Simulation summary

With PET-MAD-S 1.6+D3(BJ) (machine-learned potential), we obtain for BaCuTeF in P4/nmm a formation energy of -2.17 eV per atom.
Calculations on Ge3Sn in P-4m2 with PBEsol yield a lowest optical phonon at the zone centre (negative if imaginary) of 45.24 cm⁻¹.
With PBE+rVV10L, we obtain for HgHF in No. 216 a computed band gap of 0.70 eV.
Calculations on a sheet of TiSnS4 (-1% biaxial strain in its plane) with HSE06 yield a computed band gap of 0.77 eV.
With LDA, we obtain for ScInGa$_{2}$O$_{6}$ in No. 146 ((0001) in-plane biaxial strain of -1.5%, no out-of-plane cell relaxation) a mean distance to the nearest neighbour of 1.935 Å, a shortest distance from O to its first shell of neighbours of 1.907 Å and a longest distance from O to its first shell of neighbours of 2.222 Å.
Calculations on NiCu3 in Fm-3m with LDA yield a computed band gap of 0.00 eV. In the lab, Cu0.75Ni0.25 (alloy, Fm-3m) shows a band gap of 0 eV (metallic, no gap).
Calculations on yttrium orthoaluminate (YAlO$_{3}$) in No. 74 (+1.5% strain along the [001] axis, no transverse cell relaxation) with SevenNet-0 (machine-learned potential) yield an energy relative to the unstrained cell of 2.750 meV/atom and a uniaxial stress, positive in tension of 5.561 GPa.
With PBE, we obtain for a sheet of GaSbSe$_{3}$ a lattice constant a of 3.854 Å, a lattice constant b of 5.719 Å, a mean distance to the nearest neighbour of 2.701 Å, a height between the outermost atoms of 8.230 Å, a shortest distance from Se to its first shell of neighbours of 2.634 Å and a longest distance from Se to its first shell of neighbours of 2.931 Å.
With PBE, we obtain for NiSnSb in No. 61 a lattice constant a of 6.534 Å, a lattice constant b of 6.663 Å and a lattice constant c of 11.44 Å.
With PBEsol, we obtain for SnGeTe$_{2}$ in No. 123 a formation energy of -0.16 eV per atom.
With PBEsol, we obtain for a sheet of hafnium disulfide (HfS$_{2}$) (+0.75% in-plane biaxial strain) an ionization potential of 6.37 eV.
Calculations on Mn4AuZn3 in P4/mmm (-1% uniaxial strain along [100]) with PBE yield a net magnetic moment of 1.74 μB per atom.
With LDA, we obtain for ReRh in P4/mmm (-1% uniaxial strain along [110]) a density of states within about 0.2 eV of the Fermi level of 0.947 states/eV per atom and a mean Fermi velocity of 5.143 10⁵ m/s.
Calculations on CaBaHfZrO$_{6}$ in No. 6 with PBEsol yield a mean electron effective mass of 0.64 electron masses.
With PBEsol, we obtain for double perovskite Ba$_{2}$CaOsO$_{6}$ (at 3 GPa) a lattice constant a of 8.241 Å, a density of 7.132 g/cm³ and a mean distance to the nearest neighbour of 2.139 Å. In the lab, Ba2CaOsO6 (double perovskite, Fm-3m) at ambient pressure shows a = 8.319 Å.
With PBE, we obtain for HfNb7C2N6 in Pmm2 (-1.2% biaxial strain in the (100) plane) a volume of 10.8 Å³ per atom.